{"formula": "LiNaTeO4", "sg": "Pmc2_1", "case": "window: 50 125", "xc": "r²SCAN", "strongest IR peak position (50–125 cm⁻¹) [cm^-1]": 102, "IR intensity of the strongest mode between 50 and 125 cm⁻¹ [km/mol per formula unit]": 2, "integrated infrared intensity per unit volume over the 50–125 cm⁻¹ region [km/mol per Å³]": 0.03, "strongest IR line intensity at 50–125 cm⁻¹ normalized to the sum over the entire spectrum [%]": 0.0, "highest Γ-point phonon frequency without LO–TO splitting [cm^-1]": 790}